Simulation summary

[r²SCAN on HSE06 geometries] low quartz (silica), silver-for-silicon substitution, charge 0, spin 1/2, about C2 symmetry, nucleus: O with 2 Si at 1.61 Å, 2.57 Å from the atom with the most spin, mean of 2 alike (remark: HSE06, which gave the structure, may spread the hole too far; in a test radical the isotropic part was over 25% off the all-electron value): a_iso(¹⁷O) = -8.86 MHz, anisotropic ¹⁷O hyperfine coupling constant b (A∥ = a + 2b) = -3.71 MHz
[r²SCAN on HSE06 geometries] monoclinic hafnium oxide (space group P2_1/c, No. 14), carbon–fluorine defect pair (C_O–F_O), charge +2, spin 1/2, on the O site with 3 Hf at a mean 2.08 Å and the O site with 3 Hf at a mean 2.08 Å, about C1 symmetry, nucleus: O with 4 Hf at 2.12 to 2.25 Å, 3.19 Å from the atom with the most spin (remark: in a test radical the isotropic part was over 25% off the all-electron value): a_iso(¹⁷O) = -7.60 MHz, anisotropic ¹⁷O hyperfine coupling constant b (A∥ = a + 2b) = -2.41 MHz